First-principles data

Crystal  Space group  Theory  Formation energy [eV/atom]
Fr2Cs3RbH6  Cm  HSE  -0.15